Calculated properties

compound  symmetry  method  result
Ag1 Cl6 K2 Y1  P2₁/c  r²SCAN+rVV10  hole effective mass mh* normal to the (001) plane 1.3 m₀; hole effective mass along [010] 5.6 m₀; hole effective mass along a 6.2 m₀
alpha-dipotassium tetrabromozincate  -  r²SCAN+rVV10  hole effective mass along [010] 0.45 m₀; hole effective mass at 5° from the a axis 7.1 m₀; hole eff. mass (5° from ab-plane normal) 32 m₀
Br2 Cl2 Cu1 Fe1  C2  r²SCAN+U+rVV10  hole eff. mass (22° from ab-plane normal) 4.8 m₀; hole effective mass along [010] 20 m₀; effective hole mass 4° away from the [10−1] direction 20 m₀
Ag1 Cu1 Ga2 Se4  I-4  r2SCAN meta-GGA  hole effective mass in the ab plane 0.92 m₀; hole effective mass along the c axis 0.47 m₀
La2 O1 S2  Pnma  r2SCAN meta-GGA  hole effective mass along the c axis 0.78 m₀; hole effective mass along a 1.3 m₀; hole effective mass along [010] 3.0 m₀
C10H10Li2O8S2  P21/c  r²SCAN+rVV10  hole effective mass along [010] 2.1 m₀; hole effective mass along the c axis 2.7 m₀
Li2CoSnS4  Pc  r2SCAN meta-GGA  hole effective mass along a 3.5 m₀; hole effective mass along [010] 8.1 m₀
F9 Mo1 Sn3  Cc  r²SCAN+U  effective hole mass along a direction tilted 7° from the normal to the b–c plane 6.2 m₀; hole eff. mass (7° from c) 12 m₀; hole effective mass along [010] 19 m₀
Ag2 Br2 Cl1 Rb1  P2₁/m  r²SCAN+rVV10  hole eff. mass (13° from c) 4.0 m₀; hole effective mass along [010] 4.2 m₀; effective hole mass along a direction tilted 13° from the normal to the b–c plane 8.2 m₀
disodium tetrasulfide  I-42d  r2SCAN meta-GGA  hole effective mass in the ab plane 21 m₀; hole effective mass along the c axis 2.2 m₀
strontium tantalum oxynitride  Cc  r2SCAN meta-GGA  hole effective mass along the c axis 0.35 m₀; hole effective mass along [010] 1.9 m₀; hole effective mass perpendicular to the bc plane 20 m₀
Au1 Se3 Tl1 U1  Cmcm  r²SCAN+rVV10  hole effective mass along a 1.4 m₀; hole effective mass along [010] 3.3 m₀; hole effective mass along the c axis 6.0 m₀
ZrSn2Cl8  C2/m  r²SCAN+rVV10  hole effective mass along [010] 1.1 m₀; effective hole mass along a direction tilted 7° from the normal to the b–c plane 1.1 m₀; hole eff. mass (7° from c) 2.3 m₀
Ca1 S1 Se1 Sn1  Pmm2  r²SCAN+rVV10  hole effective mass along [010] 0.043 m₀; hole effective mass along a 0.069 m₀; hole effective mass along the c axis 0.11 m₀
Ge2 Hf1 Ir2 Li2 Ti1  P-4m2  r2SCAN meta-GGA  hole effective mass in the ab plane 0.56 m₀; hole effective mass along the c axis 1.2 m₀
C₃₅H₃₀BrFN₄O₄  P1  r²SCAN+rVV10  hole effective mass at 4° from the a axis 8.4 m₀
K2CaThF8  I-4m2  r2SCAN meta-GGA  hole effective mass in the ab plane 8.5 m₀; hole effective mass along the c axis 3.4 m₀
Cl4 Li1 Ti1  P2/m  r²SCAN+U+rVV10  hole effective mass along [010] 1.7 m₀
Bi6O8S  R-3  r2SCAN meta-GGA  hole effective mass in the ab plane 2.0 m₀; hole effective mass along the c axis 2.3 m₀
Cm₃NbO₇  Cmcm  r2SCAN meta-GGA  hole effective mass along a 18 m₀; hole effective mass along [010] 20 m₀; hole effective mass along the c axis 41 m₀
Nd1 O9 Ta3  P2₁/m  r2SCAN meta-GGA  hole effective mass along [010] 2.3 m₀; effective hole mass 5° away from the [101] direction 3.4 m₀; hole effective mass at 27° from the a axis 19 m₀
C1 Na2 O7 P1 V1  P2₁  r²SCAN+U  hole effective mass along [010] 3.2 m₀; hole effective mass at 10° from the a axis 22 m₀; hole eff. mass (10° from ab-plane normal) 35 m₀
Br2 Cl1 Ho1  C2/m  r²SCAN+rVV10  hole effective mass along [101] 0.82 m₀; effective hole mass 3° away from the [10−1] direction 4.0 m₀; hole effective mass along [010] 4.5 m₀
C₁₂H₈CuN₈NiO₄  C2/c  r²SCAN+rVV10  hole eff. mass (12° from c) 11 m₀